Calculated properties

r2SCAN on HSE06 geometries predicts that the $\mathrm{Y_{Al}}$–$\mathrm{Cl_{O}}$ complex in α-alumina in No. 167 (charge 0, spin 1/2, about C1 symmetry, nucleus: Cl with 3 Al at 2.12 to 2.24 Å and 1 Y at 2.44 Å, part of the defect, 2.44 Å from the atom with the most spin) (remark: this charge is never the stable one) has a ³⁵Cl nuclear quadrupole coupling constant e²qQ/h of 17.1 MHz and a spin density integrated over the atom's Voronoi cell of 0.084 electrons.

PBEsol on HSE06 geometries predicts that the $\mathrm{Nb_{Zr}}$–$\mathrm{Cl_{O}}$ complex in monoclinic zirconia in No. 14 (charge 0, spin 1, on the O site with 3 Zr at a mean 2.09 Å, about C1 symmetry, nucleus: Cl with 1 Nb at 2.36 Å, 2 Zr at 2.44 to 2.62 Å and 3 O at 2.65 to 2.71 Å, part of the defect, 2.36 Å from the atom with the most spin) has a ³⁵Cl nuclear quadrupole coupling constant e²qQ/h of 11.3 MHz and a spin density integrated over the atom's Voronoi cell of 0.057 electrons.

DD-PBE0 on HSE06 geometries gives the $\mathrm{Cl_{O}}$–$\mathrm{Be_{Ga}}$ complex in beta-gallium oxide (charge +1, spin 1/2, on the Ga site with 4 O at a mean 1.84 Å and the O site with 3 Ga at a mean 1.91 Å, about C1 symmetry, nucleus: Cl with 1 Be at 2.15 Å and 2 Ga at 2.36 to 2.40 Å, part of the defect, 2.89 Å from the atom with the most spin) a ³⁵Cl nuclear quadrupole coupling constant e²qQ/h of 15.9 MHz and a spin density integrated over the atom's Voronoi cell of 0.021 electrons.

DD-PBE0 on HSE06 geometries predicts that C on Si's site next to Cl on C's site in 4H-SiC in P63mc (4H polytype, charge +2, spin 1/2, on the hexagonal site of Si and the quasi-cubic site of C, about Cs symmetry, nucleus: Cl with 3 Si at 2.22 to 2.27 Å and 1 C at 2.53 Å, part of the defect, 2.53 Å from the atom with the most spin) has a ³⁵Cl nuclear quadrupole coupling constant e²qQ/h of 25.1 MHz and a spin density integrated over the atom's Voronoi cell of 0.022 electrons.